DFT results

We ran r²SCAN+rVV10 on rescaled PBEsol geometries on the B step (close-packed, with a triangular microfacet) on the (111) surface of Al3Sc intermetallic (L12 structure, unreconstructed, one layer high, from the vicinal (221) surface with terraces 8.3 Å wide, lowest-energy edge termination in PBEsol at midway chemical potentials, whose least coordinated atom is Sc with 7 neighbours, with 0.33 more Sc atoms per period than the crystal and its terraces would have) (remark: this method missed its lab check) and found that its formation energy per step period at the center of the chemical potential range bounded by the pure elements is 603 meV, its E_step per unit length (μ midway between the pure-element limits) is 104.5 meV/Å, its ledge energy per edge period in equilibrium with a pure aluminum reservoir is 928 meV and its ledge energy per edge period in equilibrium with a pure scandium reservoir is 277 meV.

We ran RPBE on rescaled PBEsol geometries on the step along [1-11] on the (110) surface of Mo (Im-3m, cubic) (non-reconstructed (3 2 -1) vicinal slab, 1 ML step height, 6.4 Å terrace width) (remark: the same calculation in r2SCAN+rVV10 missed its lab check) and found that its energy to form one repeat length of step edge is 384 meV and its step formation energy β per unit length is 139.6 meV/Å.

When the A step (close-packed, with a square microfacet) on the (111) surface of Cu (Fm-3m, cubic) (non-reconstructed (335) vicinal slab, 1 ML step height, 8.0 Å terrace width) is calculated with DFT-PBEsol (remark: the same calculation in r2SCAN+rVV10 missed its lab check), the energy to form one repeat length of step edge is 318 meV and the step formation energy β per unit length is 125.8 meV/Å.

We ran r²SCAN+rVV10 on rescaled PBEsol geometries on the B step (close-packed, with a triangular microfacet) on the (111) surface of NiSi2 (nickel silicide) (fluorite structure, unreconstructed, terrace ending in a whole Si-Ni-Si layer, one layer high, from the vicinal (110) surface with terraces 4.4 Å wide, second lowest-energy edge termination in PBEsol at midway chemical potentials, whose least coordinated atom is Ni with 4 neighbours, with 1 fewer Si atom per period than the crystal and its terraces would have) (remark: this method missed its lab check) and found that its formation energy per step period at the center of the chemical potential range bounded by the pure elements is 1292 meV, its E_step per unit length (μ midway between the pure-element limits) is 340.0 meV/Å, its ledge energy per edge period in equilibrium with a pure nickel reservoir is 1021 meV and its ledge energy per edge period in equilibrium with a pure silicon reservoir is 1564 meV.

When the step along [010] on the Al-ended (100) surface of NiAl (Pm-3m) (unreconstructed, one layer high, from the vicinal (501) surface with terraces 14.3 Å wide, lowest-energy edge termination in PBEsol at midway chemical potentials, whose least coordinated atom is Al with 8 neighbours, with 0.5 fewer Al atoms per period than the crystal and its terraces would have) is calculated with r²SCAN+rVV10 on rescaled PBEsol geometries (remark: this method missed its lab check; not converged with the slab's thickness or the k-mesh), the formation energy per step period at the center of the chemical potential range bounded by the pure elements is 51 meV, the E_step per unit length (μ midway between the pure-element limits) is 17.7 meV/Å, the ledge energy per edge period in equilibrium with a pure nickel reservoir is -294 meV and the ledge energy per edge period in equilibrium with a pure aluminum reservoir is 395 meV.

When the A step (close-packed, with a square microfacet) on the (111) surface of CoSi2 (fluorite structure, unreconstructed, terrace ending in a whole Si-Co-Si layer, one layer high, from the vicinal (223) surface with terraces 15.2 Å wide, third lowest-energy edge termination in PBEsol at midway chemical potentials, whose least coordinated atom is Co with 4 neighbours, with 1 fewer Si atom per period than the crystal and its terraces would have) is calculated with RPBE on rescaled PBEsol geometries (remark: the same calculation in r2SCAN+rVV10 missed its lab check), the formation energy per step period at the center of the chemical potential range bounded by the pure elements is 1157 meV, the E_step per unit length (μ midway between the pure-element limits) is 303.8 meV/Å, the ledge energy per edge period in equilibrium with a pure cobalt reservoir is 839 meV and the ledge energy per edge period in equilibrium with a pure silicon reservoir is 1475 meV.

When the open step along [11-2] on the N-ended (111) surface of TiN (titanium nitride) (Fm-3m, cubic) (unreconstructed, one layer high, from the vicinal (375) surface with terraces 7.4 Å wide, second lowest-energy edge termination in PBEsol at midway chemical potentials, whose least coordinated atom is N with 2 neighbours, stoichiometric) is calculated with RPBE on rescaled PBEsol geometries (remark: the same calculation in r2SCAN+rVV10 missed its lab check; a single point with large forces left, so relaxing it would change the energy; may include a rearrangement that the flat terrace's cell can't make; the unreconstructed terrace may be unstable against steps), the energy to form one repeat length of step edge is 772 meV and the step formation energy β per unit length is 147.3 meV/Å.

When the step along [011] on the Al-ended (100) surface of RuAl (Pm-3m) (unreconstructed, one layer high, from the vicinal (5 -1 1) surface with terraces 10.5 Å wide, lowest-energy edge termination in PBEsol at midway chemical potentials, whose least coordinated atom is Al with 6 neighbours, stoichiometric) is calculated with RPBE on rescaled PBEsol geometries (remark: the same calculation in r2SCAN+rVV10 missed its lab check), the energy to form one repeat length of step edge is 1155 meV and the step formation energy β per unit length is 270.5 meV/Å.

When the open step along [11-2] on the (111) surface of Rh (Fm-3m, cubic) (non-reconstructed (465) vicinal slab, 1 ML step height, 13.3 Å terrace width) is calculated with r²SCAN+rVV10 on rescaled PBEsol geometries (remark: this method missed its lab check; run without spin, though a magnetic state lies lower), the energy to form one repeat length of step edge is 1062 meV and the step formation energy β per unit length is 228.4 meV/Å.

When the step along [1-10] on the (110) surface of Ta (Im-3m, cubic) (non-reconstructed (5 5 -2) vicinal slab, 1 ML step height, 8.2 Å terrace width) is calculated with RPBE on rescaled PBEsol geometries (remark: the same calculation in r2SCAN+rVV10 missed its lab check), the energy to form one repeat length of step edge is 808 meV and the step formation energy β per unit length is 171.2 meV/Å.

When the open step along [1-100] on the (0001) surface of Co (P63/mmc) (unreconstructed, one layer high, from the vicinal (11-26) surface with terraces 3.7 Å wide, mean of two alternating steps) is calculated with r²SCAN+rVV10 on rescaled PBEsol geometries (remark: this method missed its lab check), the energy to form one repeat length of step edge is 821 meV and the step formation energy β per unit length is 192.3 meV/Å.

When the A step (close-packed, with a square microfacet) on the (111) surface of Ir (Fm-3m, cubic) (non-reconstructed (223) vicinal slab, 1 ML step height, 11.0 Å terrace width) is calculated with RPBE on rescaled PBEsol geometries (remark: the same calculation in r2SCAN+rVV10 missed its lab check), the energy to form one repeat length of step edge is 594 meV and the step formation energy β per unit length is 215.9 meV/Å.

When the step along [1-10] on the (110) surface of WSi2 (tungsten silicide) (C11b structure, unreconstructed, one layer high, from the vicinal (1 1 -1) surface with terraces 7.8 Å wide, third lowest-energy edge termination in PBEsol at midway chemical potentials, whose least coordinated atom is W with 5 neighbours, with 1 fewer Si atom per period than the crystal and its terraces would have) is calculated with LDA on rescaled PBEsol geometries (remark: the same calculation in r2SCAN+rVV10 missed its lab check; the unreconstructed terrace may be unstable against steps), the formation energy per step period at the center of the chemical potential range bounded by the pure elements is 1869 meV, the E_step per unit length (μ midway between the pure-element limits) is 413.9 meV/Å, the ledge energy per edge period in equilibrium with a pure tungsten reservoir is 1545 meV and the ledge energy per edge period in equilibrium with a pure silicon reservoir is 2194 meV.

When the step along [1-10] on the (110) surface of MoSi2 (molybdenum silicide) (C11b structure, unreconstructed, one layer high, from the vicinal (1 1 -1) surface with terraces 7.8 Å wide, second lowest-energy edge termination in PBEsol at midway chemical potentials, whose least coordinated atom is Si with 5 neighbours, stoichiometric) is calculated with RPBE on rescaled PBEsol geometries (remark: the same calculation in r2SCAN+rVV10 missed its lab check), the energy to form one repeat length of step edge is 548 meV and the step formation energy β per unit length is 120.0 meV/Å.

We ran RPBE on rescaled PBEsol geometries on the step along [1-210] (that of faces tilted towards (10-10)) on the (10-11) surface of Ru (P63/mmc, hexagonal) (single-height step modelled by the stepped (40-43) surface without reconstruction, terraces 18.2 Å across ending in two closely spaced planes, edge termination ranked second in stability by PBEsol, whose most undercoordinated atom is 6-coordinate Ru) (remark: the same calculation in r2SCAN+rVV10 missed its lab check; depends on the convention for the terraces' area, here their perpendicular projection) and found that its energy to form one repeat length of step edge is 668 meV and its step formation energy β per unit length is 245.0 meV/Å.

When the step along [001] on the (110) surface of W (Im-3m, cubic) (non-reconstructed (320) vicinal slab, 1 ML step height, 11.2 Å terrace width) is calculated with DFT-PBEsol (remark: the same calculation in r2SCAN+rVV10 missed its lab check), the energy to form one repeat length of step edge is 941 meV and the step formation energy β per unit length is 298.1 meV/Å.